Computed values

Cd$_4$HgZnSe$_3$Te$_3$ (Cm); AM05 (remark: doubtful: it includes the strain energy of another functional's geometry); ΔH$_{mix}$ relative to Cd$_5$ZnSe$_3$Te$_3$ (Cm) and Hg$_5$ZnSe$_3$Te$_3$ (Cm) 3.314 meV atom⁻¹